Computed values

orthorhombic Ba2HgSb2 (Cmc2_1) was studied in r²SCAN, where its harmonic mean of the directional hole effective masses equals 0.209 m₀.
Within HSEsol, cubic MgZrIrAl (F-43m) is found to have a computed minimum direct band gap of 1.984 eV and a harmonic mean of the directional hole effective masses of 0.562 m₀.
Within HSE06+D3(BJ), trigonal Sn3GeSSe7 (P3m1) is found to have a computed largest energy gap near the Fermi level of 0.838 eV and a computed HOMO-LUMO gap of 0.838 eV.
orthorhombic SrLa5Au6 (Cmmm) was studied in HSE06 (remark: doubtful: it includes the strain energy of another functional's geometry), where its formation energy per atom equals -0.77 eV atom⁻¹.
Within HSE06, the (1 0 0) face of orthorhombic MgZn2S2Te (Imm2) (6.0 Å slab) is found to have a surface energy per unit area of 0.36 J/m2.
A freestanding sheet of ordered PtS1.5Se0.5 was studied in r²SCAN (remark: doubtful), where its electron affinity χ equals 4.79 eV.
Within r2SCAN+D3(BJ), triclinic Y7AuO12 (P1) (pair in the close arrangement) (remark: doubtful: it includes the strain energy of another functional's geometry) is found to have an E_int of the pair (< 0 for attraction) of -1.550 eV.
Within HISS, the (1 0 0) face of tetragonal Nb4Mo (I4/m) (10.9 Å slab) (remark: doubtful: it includes the strain energy of another functional's geometry) is found to have a surface energy per unit area of 2.91 J/m2.
A neutral Sn vacancy (V_Sn) (site 2 of 2) in orthorhombic K3AuSn4 (Pmmn) (calculated in a cell of 32 atoms) was studied in r²SCAN (remark: doubtful: the moment doesn't fit the electron count, so bands are partly filled on this k-mesh), where its computed HOMO-LUMO gap equals 0.000 eV.
Within HSE12s, the (1 0 0) face of tetragonal LaPdZnGa2 (I-4m2) (6.5 Å slab) is found to have a work function φ of 3.61 eV.
A substitutional Sr impurity at the Ca site (Sr_Ca) (11-fold site) in monoclinic Ca2AuGe2 (C2/m) (1/12 substitution) was studied in BEEF-vdW (remark: doubtful: it includes the strain energy of another functional's geometry), where its substitutional energy equals 0.05 eV.
Within OFR2, a neutral Sn vacancy (site 2 of 3) in SrNb6Sn6 (P6/mmm) (26-atom cell, from the pure elements) is found to have an E_f of 3.70 eV.
A substitutional Li impurity at the Sn site (Li_Sn) in tetragonal Cd3SnSe4 (I-42m) (1/4 substitution) was studied in r²SCAN, where its substitutional energy equals -2.37 eV.
Within HSE12s, a substitutional Cd impurity at the Pd site (Cd_Pd) (site 3 of 5) in tetragonal MnPd14Au (P4/mmm) (1/28 substitution) (remark: doubtful) is found to have a net spin magnetisation per cell of 17.61 Bohr magnetons.
The (1 0 0) face of monoclinic KAuCl2 (C2/m) (4.1 Å slab) was studied in PBEsol (remark: doubtful), where its slab thickness between the outermost nuclei equals 1.682 Å.
Within PBEsol, a freestanding sheet of GaVCGe (remark: doubtful) is found to have a work function φ of 4.15 eV.
The (0 0 1) face of tetragonal CaMg4Pd2 (P4_2/mnm) (8.8 Å slab) was studied in SCAN+rVV10, where its work function φ equals 3.76 eV.
Hg3Zn2Te5 (C2) was studied in r²SCAN, where its formation energy per atom equals -0.34 eV atom⁻¹.
Within PBEsol, Ni substituting for Pt (next to 8 Co, 2 Nb and 2 Ti) in Ti2NbCo6Pt3 (Pm) (1 in 6) (remark: doubtful: the cells may be in different spin or electronic states, so their differences needn't come from the stated change) is found to have a substitutional energy of 0.77 eV.
Within r²SCAN, the (11-20) face of rhombohedral ordered CdSe0.75Te0.25 (R3m) (4.4 Å slab) is found to have an ionization potential (IP) of 5.88 eV.
Cs substituting for Ba in Ba2TmNbO6 (Fm-3m) (1 in 8) was studied in HSE06, where its spin polarization around the Fermi energy equals -100 %, its net spin magnetisation per cell equals 9 Bohr magnetons and its maximum site-projected spin moment equals 2.155 Bohr magnetons.
Ti substituting for Mo in TaWMo2N4 (P-3m1) (1 in 8) was studied in r²SCAN, where its electronic density of states near the Fermi level (within about 0.4 eV) equals 0.317 states/eV per atom.
Within r²SCAN, the (11-20) face of trigonal Sc3HfSn2C2 (P3m1) (5.0 Å slab) is found to have a work function φ of 3.24 eV.
Within r2SCAN+D3(BJ)-ATM, monoclinic La2ScTiO6 (P2_1/c) is found to have a maximum site-projected spin moment of 0.667 Bohr magnetons.